First-principles data

Calculations on tetragonal RhAg₂F₆ [P4₂/mnm, tetragonal] with HSE06 hybrid DFT yield a calculated energy band gap of 0.91 eV.